{"formula": "Hg4ZnS5", "sg": "R3m", "xc": "Stillinger-Weber (force field)", "lowest optical-branch frequency at the BZ center (negative for an imaginary mode) [cm-1]": 32.58}
{"formula": "Al2PAs", "sg": "R-3m", "xc": "MACE-MPA-0 (machine-learned potential)", "lowest optical-branch frequency at the BZ center (negative for an imaginary mode) [cm-1]": 113.8}
{"formula": "Hf2NbTi2C5", "sg": "Imm2", "xc": "MACE-MPA-0 (machine-learned potential)", "lowest optical-branch frequency at the BZ center (negative for an imaginary mode) [cm-1]": 131.9}
{"formula": "CoPtGeSi", "sg": "Pmc2_1", "xc": "PET-OMat-S (machine-learned potential)", "lowest optical-branch frequency at the BZ center (negative for an imaginary mode) [cm-1]": 87.04}
{"formula": "RuCoZnGe", "sg": "F-43m", "xc": "MACE-MPA-0 (machine-learned potential)", "lowest optical-branch frequency at the BZ center (negative for an imaginary mode) [cm-1]": 171.0}
{"formula": "HfNbCN", "sg": "P4/mmm", "xc": "PET-OMat-S (machine-learned potential)", "lowest optical-branch frequency at the BZ center (negative for an imaginary mode) [cm-1]": 158.4}
{"formula": "BaSrBi", "sg": "I4/mmm", "xc": "PET-MAD-S 1.6 (machine-learned potential)", "lowest optical-branch frequency at the BZ center (negative for an imaginary mode) [cm-1]": 47.51}
{"formula": "Cu2InAlO4", "sg": "P-3m1", "xc": "GGA-PBEsol", "lowest optical-branch frequency at the BZ center (negative for an imaginary mode) [cm-1]": 45.47}
{"formula": "MnFe2Co", "sg": "P4mm", "xc": "MACE-MPA-0 (machine-learned potential)", "lowest optical-branch frequency at the BZ center (negative for an imaginary mode) [cm-1]": 167.5}
{"formula": "Ge3Si2C", "sg": "Imm2", "xc": "PET-MAD-S 1.6 (machine-learned potential)", "lowest optical-branch frequency at the BZ center (negative for an imaginary mode) [cm-1]": 96.58}
{"formula": "ScNbC2", "sg": "R-3m", "xc": "PET-OMat-S (machine-learned potential)", "lowest optical-branch frequency at the BZ center (negative for an imaginary mode) [cm-1]": 182.6}
{"formula": "Li2Ag2Cl3Br", "sg": "R3m", "xc": "PET-OMat-S (machine-learned potential)", "lowest optical-branch frequency at the BZ center (negative for an imaginary mode) [cm-1]": -45.18}
{"formula": "RbC8", "sg": "P6/mmm", "xc": "PET-MAD-S 1.6 (machine-learned potential)", "lowest optical-branch frequency at the BZ center (negative for an imaginary mode) [cm-1]": 58.77}
{"formula": "CoAgAl2", "sg": "P4/mmm", "xc": "PET-OMat-S (machine-learned potential)", "lowest optical-branch frequency at the BZ center (negative for an imaginary mode) [cm-1]": 81.24}
{"formula": "Ag3Al4", "sg": "R3m", "xc": "MACE-MPA-0 (machine-learned potential)", "lowest optical-branch frequency at the BZ center (negative for an imaginary mode) [cm-1]": 39.23}
{"formula": "MgZnF4", "sg": "Cmmm", "xc": "GGA-PBE", "remark": "doubtful", "lowest optical-branch frequency at the BZ center (negative for an imaginary mode) [cm-1]": 79.77}